Simulation summary

CaMnHfO4 (Pmc21), ion: Ca, by: vacancy, directions: 1; a search for hops corrected in HSE06 (with a learned potential, which alone relaxed some or all structures); migration barrier for Ca by vacancies along the easiest path, by HSE06: 0.59 eV
SrCa$_{3}$Mn$_{8}$O$_{16}$ (Pm, no. 6), ion: Ca, by: vacancy, directions: 1; a search for hops corrected in HSE06 (with a learned potential, which alone relaxed some or all structures); migration barrier for Ca by vacancies along the easiest path, by HSE06: 0.30 eV